Experiment gives InF3 (R-3c) a band gap of 8.2 eV. Within HSE06@PBE, InF3 (R-3c) is found to have a calculated band gap of 6.4 eV.
In the lab, BaSe (NaCl structure, Fm-3m) at ambient pressure shows a band gap of 3.42 eV (2 K, indirect, X-Gamma). barium selenide (BaSe) (P6_3/mmc) (P = 0.5 GPa, initial structure: wurtzite) was studied in PBEsol, where its calculated band gap equals 2.2 eV.
cadmium zinc oxide (CdZnO2) (R3m) (+3% isotropic strain within the (10-10) plane) was studied in HSE03 (remark: doubtful: the step to a band edge, which was taken from another method's bands, may not hold here), where its calculated band gap equals 1.0 eV.
Experimentally, PbSe (Fm-3m) has a band gap of 0.27 eV (cubic, 300 K). Within r2SCAN, rock-salt PbSe (Fm-3m) is found to have a calculated band gap of 0.7 eV.
Within LAK, hafnium tantalum carbide (HfTa4C5) (Immm) (under uniaxial strain of +1% in the [001] direction) is found to have a calculated band gap of 0.0 eV.
LaAg2In intermetallic (Fm-3m) (-1.5% isotropic strain within the (110) plane) was studied in vdW-DF-C09, where its calculated band gap equals 0.0 eV.
Within PBEsol, TaNb3Se8 (P2/m) (+1.5% uniaxial strain along [100], other dimensions held) is found to have a calculated band gap of 0.0 eV.
Within r2SCAN+rVV10, GeSi9 (R3m) ((0001) in-plane biaxial strain of +3%, no out-of-plane cell relaxation) is found to have a calculated band gap of 0.6 eV.